cubic In₄Te₃N (Pm-3m, No. 221); PET-OMAD-S (machine-learned potential) (remark: doubtful: the cell and its end members may not have kept one structure); energy of mixing from InTe and InN in the Fm-3m structure 468.4 meV/atom